| compound | symmetry | system | theory | remark | surface energy per unit area [J/m^2] |
|---|---|---|---|---|---|
| Ti2CO | I41/amd | (110) surface, 6.0 Å film | DFT (PBEsol) | - | 2.94 |
| Pb5S2Se3(001) surface | Immm | 10.6 Å film | PET-OMat-S (machine-learned potential) | - | 0.47 |
| Au4Cu4Sn | I4/m | (001) surface, 4.3 Å film | vdW-DF2 | doubtful: it includes the strain energy of another functional's geometry | 0.30 |
| Li2CaAg2P2(10-11) surface | R-3m | 10.9 Å film | DFT (PBEsol) | - | 1.10 |
| Zr2Ni4ZnAl(10-10) surface | P-3m1 | 3.5 Å film | HISS | doubtful: it includes the strain energy of another functional's geometry | 2.54 |
| Au4Si(110) surface | I-42m | 8.0 Å film | DFT (PBEsol) | - | 1.02 |
| SrCuGaN(100) surface | P4/nmm | 7.5 Å film | r2SCAN+SOC | doubtful: it includes the strain energy of another functional's geometry | 1.00 |
| Cs2SnCl3Br(100) surface | I4mm | 13.7 Å film | mBEEF | doubtful: it includes the strain energy of another functional's geometry | 0.14 |
| Fe2Ga3(0001) surface | P-3m1 | 4.9 Å film | MACE-MPA-0 (machine-learned potential) | - | 1.36 |
| Ga5NP4(100) surface | Imm2 | 7.4 Å film | DFT (PBEsol) | - | 0.80 |
| TiW3(110) surface | Fm-3m | 6.7 Å film | DFT (PBEsol) | - | 3.21 |
| TiNbSi4 | C2/m | (100) surface, 6.8 Å film | DFT (r2SCAN) | - | 1.63 |
| Nb5Ru6Pt(001) surface | Immm | 19.0 Å film | PET-OMAD-S (machine-learned potential) | - | 2.61 |
| FrLuSe2(11-20) surface | R-3m | 8.2 Å film | mBEEF | doubtful: it includes the strain energy of another functional's geometry | 0.35 |
| Zr2N2O(010) surface | C2/m | 8.5 Å film | DFT (PBEsol) | - | 1.23 |
| Ti4In3(10-11) surface | P63/m | 7.8 Å film | DFT (r2SCAN) | - | 1.57 |